Simulation summary

At the rev-vdW-DF2//r²SCAN+rVV10 level, the reaction HI(g) → I(surface) + 1/2 H2(g) on initially clean Si(100)-p(2×2) with buckled dimers after adsorption of 10.2 I atoms per nm² (cell area 1.18 nm²) (remark: r2SCAN+rVV10 missed its lab check on metals; a rebuilt layer, which a real surface needn't reach) shows a coverage-averaged reaction energy, 0 → this coverage of -1.18 eV.
According to RPBE//r²SCAN+rVV10, the etch reaction Fe(s) + 2 HCl(g) + CO(g) → FeCl2(CO)(g) + H2(g) of Fe(s) [Im-3m] (remark: not checked against measurements) has an overall reaction energy, normalized per atom removed of -0.27 eV.
According to r²SCAN+rVV10, a (111)-stacked superlattice of MgO and ZnO, both in the sodium chloride structure (periodic 3/1 stack of cation planes, vanishing stress tensor, sp. gr. R-3m) (remark: not checked against measurements) has an average Mg bond length of 2.094 Å, a shortest bond distance involving magnesium of 2.084 Å, an effective coordination number (ECoN) of Mg of 6, a maximum displacement d_max of Mg from its ideal site of 0.01 Å, an average Zn bond length of 2.129 Å and a shortest bond distance involving zinc of 2.129 Å.
According to PBEsol ΔSCF on HSE06 geometries, an added Sn atom (bonded to 6 O at 2.02 to 2.15 Å; 3.3 Å into the amorphous InGaZnO4 from the interface) at Sn on Ga's site (charge +1; 3.3 Å into the amorphous InGaZnO4 from the interface) in a stack of amorphous InGaZnO4 with an amorphous HfO2 overlayer (remark: atoms' shifts narrowly missed their lab check; one small model of the interface; includes a wider rearrangement of the stack) has a Sn 3d5/2 BE vs. amorphous InGaZnO4 VBM (calibrated to one measured line) of 485.26 eV.
According to r²SCAN, InSb (indium(III) antimonide) [F-43m] (fully relaxed (111)[11-2] shear deformation) has a lowest vibrational frequency of a small supercell strained 28% in shear (rigid translations removed, imaginary shown as negative) of 0.91 THz.
At the r²SCAN level, Cl substituted for Si at the Ta-terminated WC-type TaN(0001) // Pnma NiSi(010) coincidence interface (site of lowest segregation energy, one solute atom per 1.42 nm², near-coincidence match of 5:19 surface cells, in-plane rotation 7.4°, misfit accommodated by straining TaN 3.5% and -3%) (remark: an idealized interface, with no sites tried inside the TaN) shows a distance from the Cl solute to the nearest Ta atom of 2.37 Å, a distance from the Cl solute to the nearest Si atom of 2.69 Å, a distance from the Cl solute to the nearest Ni atom of 2.87 Å, a distance from the Cl solute to the nearest N atom of 3.08 Å, a Bader charge of solute Cl of -0.78 e and a Voronoi polyhedral volume of the Cl solute atom of 15.4 Å^3.
At the r²SCAN level, migration of the Zn interstitial in GaAs (gallium(III) arsenide) (path: the lowest for long-range travel, charge 0) (remark: a rival form or path lies close; this method missed its lab check) shows an energy barrier to migration with the cell volume changed hydrostatically by -1.5% of 1.253 eV, an energy barrier to migration with the cell volume changed hydrostatically by +1.5% of 1.244 eV, an Em at -2% biaxial (001) in-plane strain, most favourable orientation of 1.130 eV, an Em at +2% biaxial (001) in-plane strain, most favourable orientation of 1.166 eV, a minimum hopping barrier among orientations at ε = -1% under uniaxial stress σ ∥ [110] of 1.223 eV and a minimum hopping barrier among orientations at ε = +1% under uniaxial stress σ ∥ [110] of 1.224 eV.
According to LAK on r²SCAN geometries, a Ga atom (bonded to 4 O; 2.53 Å from the defect) at interstitial H (charge -1; as H on metal; nearest metals In at 1.7 Å, Ga at 2.5 Å, Ga at 3.1 Å, Ga at 3.1 Å and In at 3.2 Å) in amorphous indium gallium zinc oxide with an atomic ratio of In:Ga:Zn = 1:2:1 (remark: such values missed their lab check; a learned potential made the glass; usually not the lowest form at this charge) has a C_Q(⁷¹Ga) of -18.8 MHz.
According to HSE06 on r²SCAN+rVV10 geometries, a free-standing La2O3 (0001) thin film of 4 cation layers (hexagonal, P-3m1) (2 Cl for each of 1 O removed from each face per 53 Å² cell, 2×2, Miller indices referred to a 3.9 × 3.9 × 6.1 Å cell) (remark: not checked against measurements; the film left that phase as it relaxed, and what it became depends on the search; the k-mesh can miss a band edge) has an IP (average of both sides) of 7.33 eV, an E_vac − E_CBM averaged over both faces of 2.51 eV and a calculated bandgap (counting any surface states) of 4.8 eV.
At the optB88-vdW//rev-vdW-DF2 level, the reaction 5 TaI5(g) + 3 N2H4(g) → Ta5N6(s) + 6 H2(g) + 25/2 I2(g) (remark: this method missed its lab check, putting depositions too far uphill) shows an E_elec(products) − E_elec(reactants) of 2.68 eV, a ΔG_rxn (200 °C, each gas at 1 bar) of -4.52 eV, a ΔG_rxn (300 °C, each gas at 1 bar) of -5.66 eV and a ΔG_rxn (400 °C, each gas at 1 bar) of -6.80 eV.
According to rev-vdW-DF2 on r²SCAN+rVV10 geometries, the reaction Se-Se + HCl → Se-Cl + H-Se of one molecule with one Se-Se bond in amorphous As2Se3 (at one 2.36 Å bond picked for a low transition state, with the attacked Se bonded to 1 Se and 1 As, and the leaving Se to 1 Se and 1 As at an angle of 99° to the bond) (remark: barely checked against measurements; a learned potential made the glass; other bonds change too; probably about 0.2 eV too low, to judge by coupled cluster on molecules; the highest of 2 saddles; a higher saddle may lie on the way) has a transition-state energy relative to the gas-phase molecule and pristine glass of 0.64 eV and a barrier to reaction from the molecule's energetically most favourable state beside the bond of 0.46 eV.
At the GGA-PBEsol level, adsorbed Sn cluster of size n = 3 on Ag(111) (unreacted with the surface) (remark: the same calculation in r2SCAN+rVV10 missed its lab check) shows a heaped or upright form energy, taken relative to the flat-lying form of 1.19 eV.
At the r²SCAN+rVV10 level, the ligand transfer F* + Hacac → acac* + HF, which hands acac to a top Al atom (originally bonded to 5 F) on (11-20) surface of α-AlF3 (cell area 1.39 nm²) (remark: not checked against measurements; the product has a lower form) shows a ΔEr from isolated reactants to desorbed products of -0.89 eV and a desorption energy of the volatile product of 1.64 eV.
At the r²SCAN level, a Ga atom (bonded to 4 O; 2.88 Å from the defect) at an O vacancy (charge 0; the missing O was bonded to 2 Ga and 1 Zn; nearest metals Ga at 1.5 Å, Ga at 1.5 Å, Zn at 2.0 Å, Ga at 2.9 Å and Zn at 3.5 Å) in amorphous indium gallium zinc oxide with an atomic ratio of In:Ga:Zn = 1:3:2 (remark: not checked against measurements; a learned potential made the glass; with the core hole its sign may differ) shows an initial-state Ga 1s core-level binding energy shift relative to the Ga average in the defect-free film of -0.01 eV and a Ga 1s binding energy shift without final-state effects, relative to the same atom in the absence of the defect of 0.06 eV.
According to r²SCAN with HSE06 band edges, Sr on Al's site in Ga7AlAs8 [F-43m] (an ordered alloy) (remark: this method missed its lab check) has a most positive stable charge of 0.00 e and a lowest charge state that is stable of -1 e.
According to r²SCAN, a Zn atom (bonded to 3 O; to 4 O without the defect; 2.22 Å from the defect) at an O vacancy (charge +2; the missing O was bonded to 4 Zn; nearest metals Zn at 1.9 Å, Zn at 2.2 Å, Zn at 2.5 Å, Zn at 2.5 Å and Zn at 3.3 Å) in amorphous In-Zn oxide (In:Zn = 1:5) (remark: such values missed their lab check; a learned potential made the glass) has a QCC C_Q for Zn-67 of 54.6 MHz and an EFG asymmetry parameter η of 0.16.